According to r2SCAN, an O atom (bonded to 1 In and 3 Zn; 2.63 Å from the defect) at an O vacancy (charge +2; the missing O was bonded to 1 In and 3 Zn; nearest metals Zn at 2.0 Å, In at 2.3 Å, Zn at 2.4 Å, Zn at 2.5 Å and In at 3.6 Å) in amorphous In-Ga-Zn oxide (In:Ga:Zn = 5:1:6) (remark: not checked against measurements; a learned potential made the glass; without the cell's charged background, about 0.2 eV higher per unit of positive charge; with the core hole its sign may differ) has an O 1s binding energy shift in the initial-state approximation, relative to the O mean in the pristine film of 0.15 eV and an initial-state ΔBE(O 1s) vs. the same atom without the defect of 0.82 eV. According to r²SCAN on HSE06 geometries, Ti-site Cu in tetragonal O3SrTi (charge -2, spin 1/2, about C1 symmetry, nucleus: O with 1 Ti at 1.81 Å, 1 Cu at 2.10 Å and 4 Sr at 2.59 to 2.87 Å, 2.1 Å from the atom with the most spin, mean of 2 alike) (remark: some of the distortion may be the host's own) has an oxygen-17 quadrupole coupling constant (QCC) of -0.55 MHz and an atomic spin population (Voronoi partitioning) of 0.015 electrons. According to r²SCAN with HSE06 band edges, C-site Co in 3C-CSi (remark: this method missed its lab check on levels) has a ZPL position for electron capture by a center of charge +2 of 1.66 eV, a reorganisation energy λ for electron capture by a centre of charge +2 of 0.37 eV, an average phonon energy ⟨ħω⟩ for electron trapping at a defect of charge +2 of 73 meV, a Huang–Rhys factor (lower bound) for electron capture in the +2 charge state of 5.0, a classical electron capture barrier ΔE_b (initial charge +2) of 1.14 eV and a FWHM at 300 K of the luminescence from electron capture by a centre of charge +2 of 0.41 eV. At the r2SCAN level, diffusion of the Al vacancy in bulk Al3Sc (remark: this method missed its lab check) shows a migration energy of 1.05 eV. At the r²SCAN+rVV10 level, the reaction O-H* + Ru(tmm)(CO)3 → O-Ru(CO)3(tmm·H)* (Ru(tmm)(CO)3 = tricarbonyl(trimethylenemethane)ruthenium) at a full inhibitor layer of bis(dimethylamino)dimethylsilane (bound by SiMe2(NMe2)2 + H* → SiC4H12N* + C2H7N; 1.4 per nm²), less one molecule per cell, on Cu2O(100) with a bridging OH density of 5.6 nm⁻², as a model of the native oxide on Cu (1.43 nm² cell) shows a Bader atomic charge of the O atom taking part in the reaction, at the transition state of -1.13 e, a Bader atomic charge of the H atom taking part in the reaction, at the transition state of 0.43 e, a Bader atomic charge of the Ru atom taking part in the reaction, at the transition state of 1.03 e and a Bader atomic charge of the C atom taking part in the reaction, at the transition state of -0.21 e. At the LDA + Kubo-Greenwood on PBEsol geometries level, random substitution of molybdenum by aluminum in Mo (space group Im-3m) (6.0 per 100 lattice sites, atoms at rest, averaged over directions) (remark: not checked against measurements) shows a residual electrical resistivity of 36.8 μΩ cm and a residual resistivity per unit defect concentration of 6.1 μΩ cm per % of sites. According to B2GP-PLYP-D3(BJ)//ωB97X-D3(BJ), gaseous VMe3 (name: trimethylvanadium) (remark: not checked against measurements; spin-contaminated) has an ionization energy without geometry relaxation of 8.16 eV. According to r²SCAN+rVV10, the reaction MoO2Cl2 → MoO2Cl* + Cl* (dissociative adsorption) on adsorbate-free Ir(111) (1.02 nm² cell) (remark: the saddle covers only a later part of the step) has a transition-state interatomic distance of the Mo–Cl bond broken in the reaction of 3.59 Å and a lower bound on the imaginary frequency of the transition state of 62 cm^-1.